Simulation summary

- WLu3Y3O12 (R3): WC (remark: doubtful: it includes the strain energy of another functional's geometry) mixing energy relative to Y6WO12 and Lu6WO12 in the R-3 structure 1.593 meV/atom